Computed values

[DFT (PBEsol)] Al5P2AsSb2 (Imm2), (100) surface, 6.1 Å film: surface energy = 0.8 J/m²
[hybrid DFT (HSE06)] Ag2GeTe3 (Cmc2_1): calculated band gap = 0.7 eV [expt.: Ag2GeTe3 (phase not stated): band gap = 0.25 eV (thermal gap, transport)]
[DFT (r2SCAN)] Hf2ZnC (R-3m), (11-20) facet, 6.5 Å thick film: work function = 3.3 eV
[SCAN+rVV10] Pb2CdS3 (Imm2), (100) facet, 10.6 Å thick film: ionization potential = 4.7 eV
[LDA (VWN)] Co (Fm-3m), Hf substituting for Co, 6.25% Hf: density of states within about 0.4 eV of the Fermi level = 1.219 states/eV per atom, spin polarisation near the Fermi level = -50.81 %, net spin moment of the cell = 21.88 μB, largest spin moment on one atom = 1.690 μB
[r²SCAN+SOC] molybdenum mononitride (P3m1), iridium-on-molybdenum substitution, 1/18 substitution: density of states within about 0.4 eV of the Fermi level = 0.491 states/eV per atom
[DFT (r2SCAN)] TiV5 (C2/m), (110) facet, 7.3 Å thick film: mean distance to the nearest neighbour = 2.394 Å, distance between the film's outermost nuclei = 5.690 Å, shortest distance between two atoms = 2.315 Å
[hybrid DFT (HSE06)] Y2ScZn (P4mm), neutral carbon at an interstitial site, pure-element reservoirs, 32-atom supercell (remark: doubtful: it includes the strain energy of another functional's geometry): formation energy = -1.3 eV
[DFT (r2SCAN)] WMoCuAl5 (P4/mmm), neutral Mo vacancy, 32-atom cell, from the pure elements: formation energy = 2.4 eV
[DFT (LDA)] In6N5As (P3m1), neutral vacancy on the indium sublattice (site 6 of 6), pure-element reservoirs, 36-atom supercell (remark: doubtful: it includes the strain energy of another functional's geometry): formation energy = 5.0 eV
[HSEsol] MgPdAuZn (F-43m), (110) surface, 13.3 Å film: density of states within about 0.2 eV of the Fermi level = 0.337 states/eV per atom
[rVV10] IrSnS4 (P2/m), two-dimensional crystal, 2L (remark: doubtful: the cells may differ in a second way, such as a distortion that only some of them made, so their differences needn't come from the stated change): calculated band gap = 0.3 eV
[PET-OMAD-S+D3(BJ) (machine-learned potential)] MgSc6HfN8 (C2/m), neutral vacancy on the nitrogen sublattice (next to 2 Hf and 4 Sc), pure-element reservoirs, 48-atom supercell: formation energy = 4.4 eV
[DFT (r2SCAN)] Mo3S4 (R-3), bromine-on-sulfur substitution (3-fold site), 1/16 substitution: lattice constant a = 9.337 Å, lattice constant c = 10.80 Å, mean distance from the doped site to its 3 nearest neighbours = 2.644 Å, change in volume per atom = 0.444 %
[EAM (force field)] PtAu4 (I4/m), (101) facet, 3.4 Å thick film: surface energy = 0.8 J/m²
[PET-OMat-S (machine-learned potential)] In2Ga4PAs5 (P3m1), lead-on-indium substitution (next to 1 As and 3 P), 1/8 substitution: substitution energy = 1.2 eV
[DFT (LDA)] PuSi2 (P6/mmm), neutral Pu vacancy, 36-atom cell, Pu-rich (remark: not the ground state): formation energy = 3.5 eV
[r²SCAN+rVV10] Ba4BiP (P4/mmm), neutral Bi-on-Ba antisite, 24-atom cell: density of states within about 0.4 eV of the Fermi level = 0.509 states/eV per atom
[hybrid DFT (HSE06)] TaNb5Ir2 (P-4m2), zirconium-on-niobium substitution (site 2 of 2), 1/20 substitution: density of states within about 0.4 eV of the Fermi level = 0.438 states/eV per atom
[N12-SX] K4CdBi2 (R-3m), (11-20) facet, 6.1 Å thick film: ionization potential = 2.5 eV
[DFT (PBEsol)] CsTiTe2 (C2/c), neutral cesium self-interstitial, calculated in a cell of 32 atoms: net spin moment of the cell = 9 μB, largest spin moment on one atom = 1.013 μB
[vdW-DF3-opt2] BSi2P (I-42d), (110) facet, 8.8 Å thick film (remark: doubtful: it includes the strain energy of another functional's geometry): surface energy = 2.0 J/m²
[DFT (PBEsol)] Y2Ag2Te3S (Cm): hole mass (harmonic mean over directions) = 0.322 m_e, shear modulus (Hill average) = 24.16 GPa, Young's modulus (Hill average) = 62.68 GPa, highest zone-centre vibration of the computed cell = 270.7 cm⁻¹, energy of mixing from YAgS2 and YAgTe2 in the P-421m structure = 14.29 meV/atom, Poisson's ratio (Hill average) = 0.297
[hybrid DFT (HSE06)] YPS (P2_1/m), scandium-on-yttrium substitution, 1/8 substitution: calculated widest gap near the Fermi level = 6.757 eV, calculated gap between filled and empty levels = 6.757 eV
[hybrid DFT (HSE06)] NiCu3O6 (Cmmm), chlorine-on-oxygen substitution (4-fold site), 1/18 substitution: density of states within about 0.4 eV of the Fermi level = 0.067 states/eV per atom, spin polarisation near the Fermi level = -99.05 %, net spin moment of the cell = 10 μB, largest spin moment on one atom = 1.055 μB
[PET-MAD-S 1.6 (machine-learned potential)] Ba2Cu2HfS5 (C2/m): shear modulus (Hill average) = 30.82 GPa, Young's modulus (Hill average) = 78.46 GPa, Poisson's ratio (Hill average) = 0.273, longitudinal speed of sound in a polycrystal = 4.225 km/s, transverse speed of sound in a polycrystal = 2.361 km/s, elastic Debye temperature = 278.2 K
[DFT (r2SCAN)] Sn2PtS4Se2, neutral vacancy on the sulfur sublattice (site 2 of 4) in a sheet, pure-element reservoirs, 27-atom supercell: formation energy = 2.1 eV
[HISS] Y2ScGe2 (P4/mbm), (100) facet, 3.6 Å thick film: calculated band gap = 0.0 eV
[HISS] Ir4CuAlGa2 (Amm2): calculated band gap = 0.0 eV
[DFT (r2SCAN)] Ba2SrSb2 (P-3m1), (10-11) surface, 12.3 Å film: ionization potential = 2.7 eV
[r²SCAN+rVV10] Ca3MnNiO6 (R-3c), neutral vacancy on the manganese sublattice, pure-element reservoirs, 44-atom supercell (remark: not the ground state): formation energy = 9.5 eV
[HISS] SrBiO2Br (P2_1/m), titanium-on-bismuth substitution, 1/6 substitution: calculated widest gap near the Fermi level = 3.870 eV, calculated gap between filled and empty levels = 3.870 eV, net spin moment of the cell = 1 μB, largest spin moment on one atom = 0.603 μB